Computed values

[DFT-PBEsol] ZnCdSn2O6 (R3): directionally averaged hole effective mass (harmonic mean) = 2.388 m₀